In4PAsBiSb (Pm) by optPBE-vdW -> bulk elastic modulus 40 GPa
Sr4Po3S (Pm-3m) by HSE06 -> bulk elastic modulus 34 GPa
InSbS2 (Cm, monoclinic) by rVV10 -> bulk elastic modulus 35 GPa
MgZnGa2Al2O8 (Imm2) by PBEsol -> bulk elastic modulus 189 GPa
KHBr2 (I4/mcm, tetragonal) by PBEsol -> bulk elastic modulus 13 GPa
CaSc4Pd5 (P4/mmm) by PET-MAD-S 1.6 (machine-learned potential) -> bulk elastic modulus 86 GPa
Co5Ni4Cu3 (Cm, monoclinic) by EAM (force field) -> bulk elastic modulus 159 GPa
MoCrC (P3m1) by PET-OMat-S (machine-learned potential) -> bulk elastic modulus 246 GPa
TaPt (P4/nmm, tetragonal) by MACE-MPA-0 (machine-learned potential) -> bulk elastic modulus 222 GPa
Cs4Na2Li2TeSe3 (Fmm2) by PBEsol -> bulk elastic modulus 19 GPa
Ba3Pd2Ag7 (R-3m, rhombohedral) by PBEsol -> bulk elastic modulus 65 GPa
Sc4Rh2CoPd (R-3m, rhombohedral) by PBEsol -> bulk elastic modulus 140 GPa
Ti6CoCu (I4/mmm, tetragonal) by EAM (force field) -> bulk elastic modulus 115 GPa
caesium lead iodide (Cmcm, orthorhombic) by PBEsol -> bulk elastic modulus 15 GPa; vs measured: CsPbI3 (orthorhombic Pnma): bulk modulus 27.7 GPa (298 K, synchrotron XRD)
AgCuIn2Te4 (I-42m, tetragonal) by PBEsol -> bulk elastic modulus 48 GPa
Zr4Pd2Bi5Sb (Fmm2, orthorhombic) by PET-OMat-S (machine-learned potential) -> bulk elastic modulus 91 GPa
YPd3Au4 (Immm, orthorhombic) by PBEsol -> bulk elastic modulus 159 GPa
ordered ZnSe0.375Te0.625 (Cm, monoclinic) by PBEsol -> bulk elastic modulus 54 GPa
Cs2TaBr4I2 (I4/mmm, tetragonal) by PBEsol -> bulk elastic modulus 12 GPa
Ti4SnC2Se (P-6m2) by PET-OMat-S (machine-learned potential) -> bulk elastic modulus 143 GPa
FrAgS (Cmcm, orthorhombic) by PBEsol -> bulk elastic modulus 8 GPa
YAgAl (P-62m) by PBEsol -> bulk elastic modulus 87 GPa
ordered CsCl0.75Br0.25 (I4/mmm, tetragonal) by MACE-MPA-0 (machine-learned potential) -> bulk elastic modulus 13 GPa
AuCu2In4 (C2/m, monoclinic) by PBEsol -> bulk elastic modulus 81 GPa